VSnS4 (110) (Imma), t_film = 7.4 Å; r²SCAN+rVV10; average DOS within approximately ±0.2 eV of the Fermi level: 0.213 states/eV per atom; largest local magnetic moment (spin contribution): 1.587 μB
Ru (10-11), t_film = 4.1 Å; DFT (LDA); average DOS within approximately ±0.2 eV of the Fermi level: 1.139 states/eV per atom
YGe3 (Cmcm), (110) surface, 7.8 Å film; HISS; average DOS within approximately ±0.2 eV of the Fermi level: 0.430 states/eV per atom
RuIrCo3 (010) (Imm2), t_film = 7.1 Å; DFT-PBEsol; average DOS within approximately ±0.2 eV of the Fermi level: 1.562 states/eV per atom; degree of spin polarisation around E_F: -18.88 %; largest local magnetic moment (spin contribution): 1.454 μB
Sc6ZnTe2 (10-10) (P-62m), t_film = 6.7 Å; DFT-r2SCAN; average DOS within approximately ±0.2 eV of the Fermi level: 1.152 states/eV per atom
NbMoN (100) (P4/nmm), t_film = 9.2 Å; HISS; average DOS within approximately ±0.2 eV of the Fermi level: 0.374 states/eV per atom
Au4InGa2, (10-11) slab, thickness ≈ 11 Å, indices referred to the ordered cell; DFT-PBEsol; average DOS within approximately ±0.2 eV of the Fermi level: 0.330 states/eV per atom
Pt2Cu3 (P4_2/m); optPBE-vdW; average DOS within approximately ±0.2 eV of the Fermi level: 0.546 states/eV per atom
HfTaC2 (P4/nmm); DFT-r2SCAN; average DOS within approximately ±0.2 eV of the Fermi level: 0.251 states/eV per atom
TiSnSSe3 (Pm), sheet, 2 layers; rev-vdW-DF2; average DOS within approximately ±0.2 eV of the Fermi level: 0.220 states/eV per atom
RuPt5Pd4 (110) (P4/mmm), t_film = 3.9 Å; HSE12s; average DOS within approximately ±0.2 eV of the Fermi level: 0.886 states/eV per atom
ZrRhAg2 (100) (I4/mmm), t_film = 7.6 Å; DFT-r2SCAN; average DOS within approximately ±0.2 eV of the Fermi level: 0.508 states/eV per atom
RuCo2Ni (R3m), (11-20) surface, 5.1 Å film; DFT-r2SCAN; average DOS within approximately ±0.2 eV of the Fermi level: 0.993 states/eV per atom; degree of spin polarisation around E_F: -19.83 %; largest local magnetic moment (spin contribution): 2.098 μB
Sr2Ca (110) (I4/mmm), t_film = 8.7 Å; DFT-PBEsol; average DOS within approximately ±0.2 eV of the Fermi level: 1.217 states/eV per atom
Ti2Ge (I4/mcm); DFT-HSE06; average DOS within approximately ±0.2 eV of the Fermi level: 0.342 states/eV per atom
TiCoAl (100) (I4mm), t_film = 7.0 Å; DFT (LDA); average DOS within approximately ±0.2 eV of the Fermi level: 0.945 states/eV per atom
HfTi2Al2, (100) slab, thickness: approx. 7 Å, indexing: ordered cell, substitution: In for outermost Al; MS1; average DOS within approximately ±0.2 eV of the Fermi level: 1.010 states/eV per atom
Ba2PtAs2 (010) (C2/m), t_film = 8.5 Å; WC; average DOS within approximately ±0.2 eV of the Fermi level: 0.489 states/eV per atom
HfPtNiZn (I-4m2); mBEEF; average DOS within approximately ±0.2 eV of the Fermi level: 0.349 states/eV per atom; ⟨v_F⟩: 2.693 10⁵ m/s
Y5Ru4Ni (101) (P4/mmm), t_film = 9.9 Å; r²SCAN+rVV10; average DOS within approximately ±0.2 eV of the Fermi level: 0.726 states/eV per atom
TiBi2, (101) slab, t ≈ 9 Å, outermost Bi atoms replaced with Pb; DFT-PBEsol; average DOS within approximately ±0.2 eV of the Fermi level: 0.856 states/eV per atom
LaSc2Ga4 (001) (Immm), t_film = 8.8 Å; DFT-PBEsol; average DOS within approximately ±0.2 eV of the Fermi level: 0.558 states/eV per atom
Ca5RhPd4 (P4/mmm); r²SCAN+SOC; average DOS within approximately ±0.2 eV of the Fermi level: 0.363 states/eV per atom
NiSn3 (0001) (P6_3/m), t_film = 4.0 Å; DFT-PBEsol; average DOS within approximately ±0.2 eV of the Fermi level: 1.170 states/eV per atom
LaIr2Al2 (P4/nmm), (100) surface, 12.8 Å film; DFT-HSE06; average DOS within approximately ±0.2 eV of the Fermi level: 0.426 states/eV per atom
RuCo6 (10-11) (R-3), t_film = 4.1 Å; r²SCAN+rVV10; average DOS within approximately ±0.2 eV of the Fermi level: 0.917 states/eV per atom; degree of spin polarisation around E_F: -71.74 %; largest local magnetic moment (spin contribution): 2.161 μB
Fe5Sn (P-3m1); HISS; average DOS within approximately ±0.2 eV of the Fermi level: 0.183 states/eV per atom; degree of spin polarisation around E_F: 20.78 %; largest local magnetic moment (spin contribution): 3.070 μB
SrLa7 (Immm), (100) surface, 5.5 Å film; DFT-PBEsol (remark: doubtful); average DOS within approximately ±0.2 eV of the Fermi level: 1.663 states/eV per atom
YScFe2CGe2 (010) (Cm), t_film = 3.9 Å; DFT-PBEsol; average DOS within approximately ±0.2 eV of the Fermi level: 0.774 states/eV per atom
Sr4ZnIn3 (P4/mmm); DFT (LDA); average DOS within approximately ±0.2 eV of the Fermi level: 0.659 states/eV per atom
La2Au2Ga (100) (P4/mbm), t_film = 7.9 Å; TASK (remark: doubtful); average DOS within approximately ±0.2 eV of the Fermi level: 0.744 states/eV per atom
FeCo2Pt (P4mm), (110) surface, 7.4 Å film; DFT-r2SCAN; average DOS within approximately ±0.2 eV of the Fermi level: 0.843 states/eV per atom; degree of spin polarisation around E_F: -59.89 %; largest local magnetic moment (spin contribution): 3.178 μB